Calculated properties

formula  system  method  remark  ¹⁷O C_Q [MHz]  asymmetry parameter of the nuclear quadrupole interaction
amorphous In-Ga-Zn oxide (In:Ga:Zn = 2:3:1)  O atom (neighbours Ga at 1.96 Å (which has 5 O), Zn at 2.06 Å (5 O), In at 2.11 Å (5 O), In at 2.32 Å (5 O); 2.42 Å from the defect) at an O vacancy (charge +2; the missing O was bonded to 2 In, 1 Ga and 1 Zn; nearest metals In at 2.1 Å, Ga at 2.2 Å, In at 2.3 Å, Zn at 2.6 Å and In at 3.2 Å)  HSE06 on r2SCAN geometries  such values missed their lab check; a learned potential made the glass; the sign means little, as η is near 1  2.28  0.99